Relaxed structures from a DFT study of MoF6 adsorbed on bare Ta(110)

They can include metastable forms and reference structures, such as a clean host or a free molecule. Learned potentials proposed many of the starting structures, and made any amorphous part.

A slab (F6MoTa64), relaxed in r2SCAN+rVV10 with the first 32 atoms held:
71
Lattice="11.4097 0 0 -3.8032 10.7572 0 0 0 28" pbc="T T F"
Ta 0.951 1.345 5
Ta 3.803 1.345 5
Ta 6.656 1.345 5
Ta 9.508 1.345 5
Ta 0 4.034 5
Ta 2.852 4.034 5
Ta 5.705 4.034 5
Ta 8.557 4.034 5
Ta -0.951 6.723 5
Ta 1.902 6.723 5
Ta 4.754 6.723 5
Ta 7.606 6.723 5
Ta -1.902 9.412 5
Ta 0.951 9.412 5
Ta 3.803 9.412 5
Ta 6.656 9.412 5
Ta 0 0 7.329
Ta 2.852 0 7.329
Ta 5.705 0 7.329
Ta 8.557 0 7.329
Ta -0.951 2.689 7.329
Ta 1.902 2.689 7.329
Ta 4.754 2.689 7.329
Ta 7.606 2.689 7.329
Ta -1.902 5.379 7.329
Ta 0.951 5.379 7.329
Ta 3.803 5.379 7.329
Ta 6.656 5.379 7.329
Ta -2.852 8.068 7.329
Ta 0 8.068 7.329
Ta 2.852 8.068 7.329
Ta 5.705 8.068 7.329
Ta 0.944 1.336 9.64
Ta 9.5 1.335 9.64
Ta 6.656 1.352 9.645
Ta 2.86 4.045 9.641
Ta 8.565 4.025 9.642
Ta -0.944 6.727 9.644
Ta 7.61 6.717 9.629
Ta -1.908 9.402 9.64
Ta 0.939 9.418 9.641
Ta 3.796 9.414 9.629
Ta 6.653 9.408 9.604
Ta 3.798 1.355 9.683
Ta 0.011 4.033 9.685
Ta 5.709 4.05 9.693
Ta 1.915 6.733 9.693
Ta 4.755 6.723 9.652
Ta 5.746 0.016 11.828
Ta -1.9 5.423 11.827
Ta 7.571 10.702 11.839
Ta 7.693 2.605 11.901
Ta 1.874 2.651 11.941
Ta 10.413 2.7 11.853
Ta 3.811 5.391 11.948
Ta 6.722 5.376 11.937
Ta -0.108 8.125 11.898
Ta 2.829 8.13 11.938
Ta 5.73 8.102 11.858
Ta 8.506 8.071 11.89
Ta -0.925 10.723 11.852
Ta 4.774 10.709 11.89
Ta 4.755 2.686 12.165
Ta 0.945 5.384 12.163
F 6.512 3.777 13.322
F 1.389 7.395 13.319
Mo 2.813 3.984 13.929
F 1.628 2.328 14.037
F 3.982 5.641 14.087
F 4.396 2.749 14.236
F 1.117 5.058 14.234

A slab (F6MoTa64), relaxed in r2SCAN+rVV10 with the first 32 atoms held:
71
Lattice="11.4097 0 0 -3.8032 10.7572 0 0 0 28" pbc="T T F"
Ta 0.951 1.345 5
Ta 3.803 1.345 5
Ta 6.656 1.345 5
Ta 9.508 1.345 5
Ta 0 4.034 5
Ta 2.852 4.034 5
Ta 5.705 4.034 5
Ta 8.557 4.034 5
Ta -0.951 6.723 5
Ta 1.902 6.723 5
Ta 4.754 6.723 5
Ta 7.606 6.723 5
Ta -1.902 9.412 5
Ta 0.951 9.412 5
Ta 3.803 9.412 5
Ta 6.656 9.412 5
Ta 0 0 7.329
Ta 2.852 0 7.329
Ta 5.705 0 7.329
Ta 8.557 0 7.329
Ta -0.951 2.689 7.329
Ta 1.902 2.689 7.329
Ta 4.754 2.689 7.329
Ta 7.606 2.689 7.329
Ta -1.902 5.379 7.329
Ta 0.951 5.379 7.329
Ta 3.803 5.379 7.329
Ta 6.656 5.379 7.329
Ta -2.852 8.068 7.329
Ta 0 8.068 7.329
Ta 2.852 8.068 7.329
Ta 5.705 8.068 7.329
Ta 0.931 1.302 9.576
Ta 6.68 1.349 9.65
Ta 8.536 4.029 9.64
Ta 2.873 4.05 9.645
Ta -0.96 6.725 9.648
Ta 1.921 6.726 9.634
Ta -1.897 9.403 9.639
Ta 0.985 9.421 9.625
Ta 3.822 9.415 9.627
Ta 6.646 9.412 9.636
Ta 3.815 1.343 9.68
Ta 9.516 1.366 9.677
Ta -0.008 4.007 9.665
Ta 5.705 4.023 9.678
Ta 4.75 6.716 9.664
Ta 7.601 6.715 9.66
Ta 1.844 2.612 11.773
Ta 2.883 8.045 11.849
Ta 0.01 0.027 11.87
Ta 7.677 2.673 11.881
Ta 0.935 5.37 11.921
Ta 6.616 5.373 11.903
Ta 9.415 5.371 11.881
Ta 0 8.125 11.869
Ta 5.697 8.053 11.89
Ta 8.465 8.156 11.866
Ta -0.903 10.661 11.929
Ta 2.06 10.701 11.864
Ta 4.828 10.756 11.883
Ta 4.784 2.664 11.984
Ta 3.776 5.408 12.156
Ta -0.834 2.751 12.299
F 4.427 0.804 13.233
F -0.7 6.572 13.171
F 3.031 2.746 13.54
Mo 1.504 4.172 14.004
F -0.367 3.042 14.246
F 3.369 5.098 14.177
F 0.526 5.323 15.115

A slab (F6MoTa64), relaxed in r2SCAN+rVV10 with the first 32 atoms held:
71
Lattice="11.4097 0 0 -3.8032 10.7572 0 0 0 28" pbc="T T F"
Ta 0.951 1.345 5
Ta 3.803 1.345 5
Ta 6.656 1.345 5
Ta 9.508 1.345 5
Ta 0 4.034 5
Ta 2.852 4.034 5
Ta 5.705 4.034 5
Ta 8.557 4.034 5
Ta -0.951 6.723 5
Ta 1.902 6.723 5
Ta 4.754 6.723 5
Ta 7.606 6.723 5
Ta -1.902 9.412 5
Ta 0.951 9.412 5
Ta 3.803 9.412 5
Ta 6.656 9.412 5
Ta 0 0 7.329
Ta 2.852 0 7.329
Ta 5.705 0 7.329
Ta 8.557 0 7.329
Ta -0.951 2.689 7.329
Ta 1.902 2.689 7.329
Ta 4.754 2.689 7.329
Ta 7.606 2.689 7.329
Ta -1.902 5.379 7.329
Ta 0.951 5.379 7.329
Ta 3.803 5.379 7.329
Ta 6.656 5.379 7.329
Ta -2.852 8.068 7.329
Ta 0 8.068 7.329
Ta 2.852 8.068 7.329
Ta 5.705 8.068 7.329
Ta 0.955 1.344 9.627
Ta 3.794 1.353 9.629
Ta 6.653 1.368 9.608
Ta -0.011 4.027 9.643
Ta 8.544 4.035 9.643
Ta 5.673 4.056 9.641
Ta -0.964 6.701 9.642
Ta 4.743 6.736 9.643
Ta 0.968 9.417 9.639
Ta 3.823 9.422 9.642
Ta 9.516 1.347 9.678
Ta 2.826 4.045 9.66
Ta 1.885 6.724 9.698
Ta 7.6 6.719 9.676
Ta -1.895 9.398 9.673
Ta 6.662 9.406 9.653
Ta 5.746 0.077 11.819
Ta 2.916 8.094 11.837
Ta -3.739 10.711 11.828
Ta -0.939 10.752 11.829
Ta -0.854 2.647 11.921
Ta 1.926 2.629 11.897
Ta 4.701 2.724 11.875
Ta 7.496 2.706 11.906
Ta 9.466 5.323 11.947
Ta 3.77 5.394 11.898
Ta 6.503 5.458 11.869
Ta 0.023 8.064 11.919
Ta 5.67 8.123 11.897
Ta 8.55 0.041 11.953
Ta 0.881 5.274 12.194
Ta -2.826 8.028 12.223
F 7.881 4.396 13.206
F 9 1.861 13.266
Mo -0.983 6.57 14.026
F 0.227 8.213 13.995
F 0.797 5.562 14.233
F -2.57 7.877 14.255
F 9.489 5.254 15.003

A slab (F6MoTa64), relaxed in r2SCAN+rVV10 with the first 32 atoms held:
71
Lattice="11.4097 0 0 -3.8032 10.7572 0 0 0 28" pbc="T T F"
Ta 0.951 1.345 5
Ta 3.803 1.345 5
Ta 6.656 1.345 5
Ta 9.508 1.345 5
Ta 0 4.034 5
Ta 2.852 4.034 5
Ta 5.705 4.034 5
Ta 8.557 4.034 5
Ta -0.951 6.723 5
Ta 1.902 6.723 5
Ta 4.754 6.723 5
Ta 7.606 6.723 5
Ta -1.902 9.412 5
Ta 0.951 9.412 5
Ta 3.803 9.412 5
Ta 6.656 9.412 5
Ta 0 0 7.329
Ta 2.852 0 7.329
Ta 5.705 0 7.329
Ta 8.557 0 7.329
Ta -0.951 2.689 7.329
Ta 1.902 2.689 7.329
Ta 4.754 2.689 7.329
Ta 7.606 2.689 7.329
Ta -1.902 5.379 7.329
Ta 0.951 5.379 7.329
Ta 3.803 5.379 7.329
Ta 6.656 5.379 7.329
Ta -2.852 8.068 7.329
Ta 0 8.068 7.329
Ta 2.852 8.068 7.329
Ta 5.705 8.068 7.329
Ta 0.943 1.341 9.622
Ta 3.8 1.333 9.638
Ta 6.661 1.35 9.639
Ta 9.512 1.35 9.626
Ta 2.813 4.018 9.624
Ta 8.551 4.058 9.636
Ta -0.966 6.728 9.64
Ta 7.601 6.739 9.647
Ta -1.908 9.408 9.639
Ta 0.949 9.406 9.638
Ta 6.654 9.429 9.643
Ta -0.009 4.045 9.682
Ta 5.695 4.034 9.69
Ta 1.908 6.707 9.655
Ta 4.766 6.738 9.661
Ta 3.837 9.418 9.656
Ta 1.924 2.584 11.826
Ta 7.65 2.735 11.814
Ta -0.067 8.105 11.843
Ta 0.004 0.005 11.899
Ta 2.823 0.01 11.9
Ta 8.598 0.01 11.909
Ta 5.593 0.06 11.864
Ta 4.781 2.574 11.911
Ta 3.721 5.265 11.881
Ta 6.689 5.386 11.933
Ta 9.484 5.401 11.915
Ta 8.543 8.063 11.877
Ta 10.46 2.674 11.953
Ta 0.928 5.485 12.027
Ta 2.877 8.079 11.966
Ta 5.752 8.16 12.092
F 3.217 9.992 13.247
F -0.505 4.356 13.318
F 5.245 5.336 13.57
F 2.281 5.208 13.75
Mo 3.711 6.841 13.974
F 5.433 7.89 14.173
F 2.395 7.653 15.049

A slab (F6MoTa64), relaxed in r2SCAN+rVV10 with the first 32 atoms held:
71
Lattice="11.4097 0 0 -3.8032 10.7572 0 0 0 28" pbc="T T F"
Ta 0.951 1.345 5
Ta 3.803 1.345 5
Ta 6.656 1.345 5
Ta 9.508 1.345 5
Ta 0 4.034 5
Ta 2.852 4.034 5
Ta 5.705 4.034 5
Ta 8.557 4.034 5
Ta -0.951 6.723 5
Ta 1.902 6.723 5
Ta 4.754 6.723 5
Ta 7.606 6.723 5
Ta -1.902 9.412 5
Ta 0.951 9.412 5
Ta 3.803 9.412 5
Ta 6.656 9.412 5
Ta 0 0 7.329
Ta 2.852 0 7.329
Ta 5.705 0 7.329
Ta 8.557 0 7.329
Ta -0.951 2.689 7.329
Ta 1.902 2.689 7.329
Ta 4.754 2.689 7.329
Ta 7.606 2.689 7.329
Ta -1.902 5.379 7.329
Ta 0.951 5.379 7.329
Ta 3.803 5.379 7.329
Ta 6.656 5.379 7.329
Ta -2.852 8.068 7.329
Ta 0 8.068 7.329
Ta 2.852 8.068 7.329
Ta 5.705 8.068 7.329
Ta 0.944 1.335 9.627
Ta 3.808 1.338 9.634
Ta 6.64 1.355 9.65
Ta 9.487 1.359 9.636
Ta -0.002 4.015 9.621
Ta 2.823 3.995 9.61
Ta 4.752 6.766 9.61
Ta -1.883 9.427 9.629
Ta 3.787 9.433 9.643
Ta 5.717 4.038 9.683
Ta 8.558 4.05 9.66
Ta -0.95 6.717 9.68
Ta 1.902 6.717 9.675
Ta 7.594 6.718 9.667
Ta 0.959 9.42 9.664
Ta 6.643 9.425 9.671
Ta -2.789 8.069 11.749
Ta 3.727 5.349 11.755
Ta 2.823 0.018 11.904
Ta 8.453 0.048 11.87
Ta 11.385 0.016 11.949
Ta 5.629 0.075 11.901
Ta 1.91 2.626 11.886
Ta -0.915 2.68 11.85
Ta 4.785 2.663 11.94
Ta 7.661 2.699 11.871
Ta 0.976 5.287 11.892
Ta -0.054 8.097 11.947
Ta 5.646 8.105 11.95
Ta -1.877 5.344 11.968
Ta 6.716 5.39 12.021
Ta 2.837 8.133 12.123
F -0.274 6.367 13.301
F 6.076 9.854 13.282
F 5.188 4.453 13.457
F 6.185 6.799 13.725
Mo 4.118 6.453 13.89
F 2.793 8.026 14.173
F 2.946 5.677 15.154

A slab (F6MoTa64), relaxed in r2SCAN+rVV10 with the first 32 atoms held:
71
Lattice="11.4097 0 0 -3.8032 10.7572 0 0 0 28" pbc="T T F"
Ta 0.951 1.345 5
Ta 3.803 1.345 5
Ta 6.656 1.345 5
Ta 9.508 1.345 5
Ta 0 4.034 5
Ta 2.852 4.034 5
Ta 5.705 4.034 5
Ta 8.557 4.034 5
Ta -0.951 6.723 5
Ta 1.902 6.723 5
Ta 4.754 6.723 5
Ta 7.606 6.723 5
Ta -1.902 9.412 5
Ta 0.951 9.412 5
Ta 3.803 9.412 5
Ta 6.656 9.412 5
Ta 0 0 7.329
Ta 2.852 0 7.329
Ta 5.705 0 7.329
Ta 8.557 0 7.329
Ta -0.951 2.689 7.329
Ta 1.902 2.689 7.329
Ta 4.754 2.689 7.329
Ta 7.606 2.689 7.329
Ta -1.902 5.379 7.329
Ta 0.951 5.379 7.329
Ta 3.803 5.379 7.329
Ta 6.656 5.379 7.329
Ta -2.852 8.068 7.329
Ta 0 8.068 7.329
Ta 2.852 8.068 7.329
Ta 5.705 8.068 7.329
Ta 0.948 1.34 9.635
Ta 3.798 1.347 9.647
Ta 9.507 1.343 9.641
Ta 6.654 1.352 9.625
Ta -0.007 4.023 9.612
Ta 2.847 4.035 9.641
Ta 5.7 4.038 9.638
Ta 8.554 4.029 9.634
Ta -0.947 6.72 9.646
Ta 7.61 6.719 9.647
Ta -1.897 9.41 9.636
Ta 3.81 9.421 9.628
Ta 6.664 9.414 9.626
Ta 4.753 6.723 9.687
Ta 0.951 9.412 9.684
Ta 1.902 6.723 9.757
Ta 2.796 -0.001 11.878
Ta 11.377 0.008 11.876
Ta 5.681 0.093 11.865
Ta -0.933 2.711 11.864
Ta 1.924 2.68 11.855
Ta 4.786 2.701 11.887
Ta 7.624 2.659 11.875
Ta 3.855 5.32 11.923
Ta 6.68 5.323 11.879
Ta 9.487 5.393 11.854
Ta -2.853 8.101 11.887
Ta -0.07 8.105 11.926
Ta 5.802 8.079 11.865
Ta 4.734 10.731 11.879
Ta 0.841 5.225 12.043
Ta 2.939 8.194 11.952
F 3.456 6.689 13.595
F 1.347 8.141 13.607
F 1.102 5.713 14.037
Mo 2.108 6.983 15.252
F 2.996 8.564 15.509
F 2.67 5.453 16.081
F 0.829 7.351 16.557

A slab (F6MoTa64, net moment 1.9 μB), relaxed in r2SCAN+rVV10 with the first 32 atoms held:
71
Lattice="11.4097 0 0 -3.8032 10.7572 0 0 0 28" pbc="T T F"
Ta 0.951 1.345 5
Ta 3.803 1.345 5
Ta 6.656 1.345 5
Ta 9.508 1.345 5
Ta 0 4.034 5
Ta 2.852 4.034 5
Ta 5.705 4.034 5
Ta 8.557 4.034 5
Ta -0.951 6.723 5
Ta 1.902 6.723 5
Ta 4.754 6.723 5
Ta 7.606 6.723 5
Ta -1.902 9.412 5
Ta 0.951 9.412 5
Ta 3.803 9.412 5
Ta 6.656 9.412 5
Ta 0 0 7.329
Ta 2.852 0 7.329
Ta 5.705 0 7.329
Ta 8.557 0 7.329
Ta -0.951 2.689 7.329
Ta 1.902 2.689 7.329
Ta 4.754 2.689 7.329
Ta 7.606 2.689 7.329
Ta -1.902 5.379 7.329
Ta 0.951 5.379 7.329
Ta 3.803 5.379 7.329
Ta 6.656 5.379 7.329
Ta -2.852 8.068 7.329
Ta 0 8.068 7.329
Ta 2.852 8.068 7.329
Ta 5.705 8.068 7.329
Ta 0.948 1.34 9.636
Ta 3.798 1.346 9.646
Ta 9.507 1.342 9.641
Ta 6.653 1.352 9.626
Ta -0.006 4.025 9.616
Ta 2.846 4.035 9.639
Ta 5.699 4.038 9.637
Ta 8.554 4.029 9.636
Ta -0.947 6.718 9.639
Ta 7.61 6.718 9.646
Ta -1.896 9.409 9.637
Ta 3.811 9.424 9.626
Ta 6.664 9.413 9.626
Ta 4.753 6.724 9.689
Ta 0.952 9.412 9.689
Ta 1.902 6.724 9.759
Ta 2.788 0.004 11.877
Ta 11.374 0.007 11.875
Ta 5.679 0.101 11.873
Ta -0.934 2.713 11.861
Ta 1.923 2.686 11.851
Ta 4.789 2.697 11.886
Ta 7.624 2.658 11.875
Ta 3.855 5.318 11.922
Ta 6.68 5.319 11.877
Ta 9.496 5.398 11.851
Ta -2.857 8.103 11.887
Ta -0.075 8.098 11.922
Ta 5.808 8.077 11.872
Ta 4.734 10.729 11.879
Ta 2.947 8.201 11.95
Ta 0.846 5.232 12.058
F 3.496 6.699 13.566
F 1.347 8.223 13.565
F 1.168 5.692 14.044
Mo 2.111 7.025 15.26
F 3.175 8.527 15.444
F 2.812 5.725 16.389
F 0.648 7.262 16.383

A slab (F6MoTa64, net moment 1.9 μB), relaxed in rev-vdW-DF2 with the first 32 atoms held:
71
Lattice="11.4314 0 0 -3.8105 10.7776 0 0 0 28.0532" pbc="T T F"
Ta 0.953 1.348 5.01
Ta 3.81 1.348 5.01
Ta 6.669 1.348 5.01
Ta 9.526 1.348 5.01
Ta 0 4.042 5.01
Ta 2.857 4.042 5.01
Ta 5.716 4.042 5.01
Ta 8.573 4.042 5.01
Ta -0.953 6.736 5.01
Ta 1.906 6.736 5.01
Ta 4.763 6.736 5.01
Ta 7.621 6.736 5.01
Ta -1.906 9.43 5.01
Ta 0.953 9.43 5.01
Ta 3.81 9.43 5.01
Ta 6.669 9.43 5.01
Ta 0 0 7.343
Ta 2.857 0 7.343
Ta 5.716 0 7.343
Ta 8.573 0 7.343
Ta -0.953 2.694 7.343
Ta 1.906 2.694 7.343
Ta 4.763 2.694 7.343
Ta 7.621 2.694 7.343
Ta -1.906 5.389 7.343
Ta 0.953 5.389 7.343
Ta 3.81 5.389 7.343
Ta 6.669 5.389 7.343
Ta -2.857 8.083 7.343
Ta 0 8.083 7.343
Ta 2.857 8.083 7.343
Ta 5.716 8.083 7.343
Ta 6.667 1.354 9.647
Ta -0.006 4.033 9.631
Ta 6.676 9.432 9.647
Ta 0.951 1.343 9.654
Ta 3.806 1.349 9.664
Ta 9.524 1.345 9.657
Ta 2.851 4.045 9.663
Ta 5.709 4.047 9.658
Ta 8.57 4.039 9.654
Ta -0.947 6.731 9.663
Ta 4.759 6.736 9.702
Ta 7.625 6.733 9.664
Ta -1.898 9.426 9.658
Ta 0.954 9.427 9.703
Ta 3.814 9.436 9.651
Ta 1.905 6.736 9.773
Ta 2.81 0.003 11.893
Ta 11.403 0.009 11.894
Ta 5.701 0.086 11.882
Ta -0.938 2.716 11.877
Ta 1.924 2.685 11.874
Ta 4.789 2.706 11.901
Ta 7.638 2.672 11.893
Ta 3.864 5.335 11.949
Ta 6.687 5.345 11.893
Ta 9.511 5.404 11.874
Ta -2.856 8.112 11.901
Ta -0.069 8.116 11.949
Ta 5.801 8.099 11.881
Ta 4.746 10.754 11.895
Ta 2.937 8.196 11.979
Ta 0.851 5.246 12.066
F 3.477 6.681 13.646
F 1.329 8.199 13.646
F 1.129 5.639 14.086
Mo 2.077 6.981 15.315
F 3.135 8.476 15.632
F 2.771 5.635 16.412
F 0.577 7.18 16.413

A slab (F6MoTa64, net moment 2.1 μB), relaxed in vdW-DF2 with the first 32 atoms held:
71
Lattice="11.7143 0 0 -3.9048 11.0444 0 0 0 28.7476" pbc="T T F"
Ta 0.976 1.381 5.134
Ta 3.905 1.381 5.134
Ta 6.834 1.381 5.134
Ta 9.762 1.381 5.134
Ta 0 4.142 5.134
Ta 2.928 4.142 5.134
Ta 5.857 4.142 5.134
Ta 8.786 4.142 5.134
Ta -0.976 6.902 5.134
Ta 1.953 6.902 5.134
Ta 4.881 6.902 5.134
Ta 7.809 6.902 5.134
Ta -1.953 9.663 5.134
Ta 0.976 9.663 5.134
Ta 3.905 9.663 5.134
Ta 6.834 9.663 5.134
Ta 0 0 7.525
Ta 2.928 0 7.525
Ta 5.857 0 7.525
Ta 8.786 0 7.525
Ta -0.976 2.761 7.525
Ta 1.953 2.761 7.525
Ta 4.881 2.761 7.525
Ta 7.809 2.761 7.525
Ta -1.953 5.523 7.525
Ta 0.976 5.523 7.525
Ta 3.905 5.523 7.525
Ta 6.834 5.523 7.525
Ta -2.928 8.283 7.525
Ta 0 8.283 7.525
Ta 2.928 8.283 7.525
Ta 5.857 8.283 7.525
Ta 0.974 1.375 9.891
Ta 3.9 1.382 9.904
Ta 6.831 1.39 9.883
Ta 9.76 1.378 9.9
Ta -0.007 4.132 9.868
Ta 2.921 4.146 9.899
Ta 5.849 4.149 9.893
Ta 8.781 4.138 9.891
Ta -0.97 6.897 9.899
Ta 4.875 6.904 9.947
Ta 7.813 6.899 9.904
Ta -1.943 9.659 9.894
Ta 0.979 9.659 9.947
Ta 3.912 9.674 9.882
Ta 6.843 9.665 9.883
Ta 1.952 6.902 10.026
Ta 11.683 0.009 12.181
Ta 5.839 0.103 12.173
Ta 1.98 2.749 12.158
Ta 7.829 2.734 12.181
Ta -0.952 2.794 12.166
Ta 4.916 2.781 12.194
Ta 3.97 5.454 12.234
Ta 6.847 5.469 12.184
Ta 9.742 5.543 12.158
Ta -2.921 8.323 12.195
Ta -0.086 8.321 12.234
Ta 5.961 8.3 12.173
Ta -1.03 11.039 12.184
Ta 4.856 11.008 12.189
Ta 3.037 8.435 12.266
Ta 0.85 5.343 12.381
F 3.563 6.845 13.931
F 1.362 8.402 13.932
F 1.145 5.76 14.417
Mo 2.131 7.154 15.673
F 3.216 8.688 15.976
F 2.866 5.774 16.771
F 0.586 7.386 16.772

A slab (F6MoTa64), relaxed in rev-vdW-DF2 with the first 32 atoms held:
71
Lattice="11.4314 0 0 -3.8105 10.7776 0 0 0 28.0532" pbc="T T F"
Ta 0.953 1.348 5.01
Ta 3.81 1.348 5.01
Ta 6.669 1.348 5.01
Ta 9.526 1.348 5.01
Ta 0 4.042 5.01
Ta 2.857 4.042 5.01
Ta 5.716 4.042 5.01
Ta 8.573 4.042 5.01
Ta -0.953 6.736 5.01
Ta 1.906 6.736 5.01
Ta 4.763 6.736 5.01
Ta 7.621 6.736 5.01
Ta -1.906 9.43 5.01
Ta 0.953 9.43 5.01
Ta 3.81 9.43 5.01
Ta 6.669 9.43 5.01
Ta 0 0 7.343
Ta 2.857 0 7.343
Ta 5.716 0 7.343
Ta 8.573 0 7.343
Ta -0.953 2.694 7.343
Ta 1.906 2.694 7.343
Ta 4.763 2.694 7.343
Ta 7.621 2.694 7.343
Ta -1.906 5.389 7.343
Ta 0.953 5.389 7.343
Ta 3.81 5.389 7.343
Ta 6.669 5.389 7.343
Ta -2.857 8.083 7.343
Ta 0 8.083 7.343
Ta 2.857 8.083 7.343
Ta 5.716 8.083 7.343
Ta 7.625 6.733 9.644
Ta 3.806 9.434 9.644
Ta 6.666 9.427 9.625
Ta 0.95 1.343 9.654
Ta 9.517 1.339 9.655
Ta 3.804 1.362 9.699
Ta 6.665 1.356 9.668
Ta 0.016 4.041 9.699
Ta 8.581 4.034 9.664
Ta 2.865 4.051 9.67
Ta 5.715 4.052 9.719
Ta -0.944 6.736 9.668
Ta 1.915 6.739 9.719
Ta 4.76 6.732 9.675
Ta -1.91 9.42 9.655
Ta 0.943 9.434 9.665
Ta 5.755 0.019 11.857
Ta 7.701 2.608 11.922
Ta 10.437 2.707 11.861
Ta -1.901 5.433 11.857
Ta 6.731 5.393 11.947
Ta -0.108 8.13 11.922
Ta 2.841 8.144 11.946
Ta 5.733 8.107 11.869
Ta 8.521 8.086 11.904
Ta -0.927 10.742 11.861
Ta 4.783 10.729 11.904
Ta 7.592 10.737 11.857
Ta 1.873 2.65 11.971
Ta 3.818 5.399 11.983
Ta 4.749 2.684 12.179
Ta 0.947 5.373 12.179
F 6.56 3.804 13.369
F 1.401 7.447 13.367
Mo 2.818 3.986 13.98
F 1.641 2.318 14.089
F 3.99 5.647 14.137
F 4.407 2.742 14.272
F 1.113 5.067 14.272

A slab (F6MoTa64), relaxed in vdW-DF2 with the first 32 atoms held:
71
Lattice="11.7143 0 0 -3.9048 11.0444 0 0 0 28.7476" pbc="T T F"
Ta 0.976 1.381 5.134
Ta 3.905 1.381 5.134
Ta 6.834 1.381 5.134
Ta 9.762 1.381 5.134
Ta 0 4.142 5.134
Ta 2.928 4.142 5.134
Ta 5.857 4.142 5.134
Ta 8.786 4.142 5.134
Ta -0.976 6.902 5.134
Ta 1.953 6.902 5.134
Ta 4.881 6.902 5.134
Ta 7.809 6.902 5.134
Ta -1.953 9.663 5.134
Ta 0.976 9.663 5.134
Ta 3.905 9.663 5.134
Ta 6.834 9.663 5.134
Ta 0 0 7.525
Ta 2.928 0 7.525
Ta 5.857 0 7.525
Ta 8.786 0 7.525
Ta -0.976 2.761 7.525
Ta 1.953 2.761 7.525
Ta 4.881 2.761 7.525
Ta 7.809 2.761 7.525
Ta -1.953 5.523 7.525
Ta 0.976 5.523 7.525
Ta 3.905 5.523 7.525
Ta 6.834 5.523 7.525
Ta -2.928 8.283 7.525
Ta 0 8.283 7.525
Ta 2.928 8.283 7.525
Ta 5.857 8.283 7.525
Ta 0.969 1.371 9.893
Ta 3.892 1.382 9.905
Ta 6.818 1.393 9.887
Ta 9.739 1.376 9.892
Ta 0.005 4.131 9.904
Ta 2.931 4.145 9.896
Ta 8.78 4.139 9.943
Ta -0.96 6.894 9.887
Ta 4.887 6.912 9.903
Ta 7.817 6.912 9.874
Ta -1.95 9.642 9.893
Ta 0.974 9.658 9.942
Ta 3.909 9.675 9.874
Ta 6.836 9.67 9.865
Ta 5.851 4.163 9.972
Ta 1.974 6.904 9.974
Ta 10.68 2.78 12.118
Ta -0.938 10.993 12.121
Ta 5.935 0.091 12.158
Ta -1.891 5.626 12.158
Ta 3.932 5.56 12.234
Ta 6.912 5.579 12.238
Ta 5.885 8.322 12.164
Ta 8.723 8.3 12.199
Ta 2.957 8.377 12.24
Ta 4.916 10.992 12.198
Ta 7.796 11.026 12.153
Ta 7.821 2.648 12.266
Ta 1.915 2.705 12.293
Ta -0.112 8.258 12.266
Ta 4.783 2.73 12.416
Ta 0.979 5.416 12.418
F 7.244 4.115 13.782
F 1.465 8.191 13.781
Mo 2.946 4.165 14.309
F 4.147 5.87 14.428
F 1.745 2.455 14.475
F 4.658 2.946 14.538
F 1.225 5.37 14.541
